- tetragonal Mg5Pd2AuIn2 [P4/mbm]: r2SCAN real part of the dielectric constant at a wavelength of 633 nm -23, optical dielectric constant (imaginary part, 633 nm) 12
- monoclinic C12H18O5 [Pc]: r²SCAN+rVV10 ⟨q_Bader⟩(C) 0.36 e, ⟨q_Bader⟩(H) 0.09 e, ⟨q_Bader⟩(O) -1.18 e
- tetragonal La2FeAgC [P4/mmm]: r2SCAN G 38.2 GPa, modulus of elasticity 98.6 GPa, Poisson's ratio 0.29, density ρ 6.87 g/cm3, bulk modulus 78.4 GPa, universal anisotropy index (5G_V/G_R + K_V/K_R − 6) 1.3
- Ti8Si2C3N3 [P-3m1]: r2SCAN density of states at the Fermi level 0.31 per eV per atom
- orthorhombic LaAl2CmO6 [Imm2]: r2SCAN occupation number n_6d per Cm atom 1.1, mean energy of filled Cm 6d states referenced to the top of the valence band -3.33 eV, occupation number n_5f per Cm atom 7.1, mean energy of filled Cm 5f states referenced to the top of the valence band -1.32 eV, number of electrons in occupied 2p states per O atom 5.0, occupied O 2p band center relative to the valence band maximum -2.91 eV
- monoclinic Cs3PaSn2S6 [C2/m]: r²SCAN+rVV10 density ρ 4.86 g/cm3
- tetragonal Sr2Ag3AuIn4 [P-4m2]: r2SCAN formation enthalpy -0.40 eV atom⁻¹
- tetragonal IrAu4Zn5 [P4/mmm]: r2SCAN stiffness coefficient c11 175 GPa, stiffness coefficient c12 138 GPa, stiffness coefficient c13 139 GPa, stiffness coefficient c33 156 GPa, stiffness coefficient c44 58.2 GPa, stiffness coefficient c66 63.5 GPa
- orthorhombic In9GaSn2 [Pmmm]: r2SCAN stiffness coefficient c44 1.9 GPa, stiffness coefficient c55 20.4 GPa, stiffness coefficient c66 1.5 GPa
- monoclinic NiTi2O2(PO4)2 [P21/c]: r²SCAN+U shifted to the HSE06 gap n (λ = 589 nm, E at 43° to a) 1.88, refractive index for 589 nm light polarised parallel to the b-axis 1.89, index of refraction at 589 nm for light polarized 14° from the c-axis 2.08
- Ca2Ni2Al [C2/c]: r2SCAN average atomic basin volume of calcium from Bader analysis 14.4 Å³, average atomic basin volume of nickel from Bader analysis 25.4 Å³, average atomic basin volume of aluminum from Bader analysis 17.7 Å³
- orthorhombic Sc12Ni5Ga [Immm]: r2SCAN average atomic basin volume of scandium from Bader analysis 15.0 Å³, average atomic basin volume of nickel from Bader analysis 25.9 Å³, average atomic basin volume of gallium from Bader analysis 37.0 Å³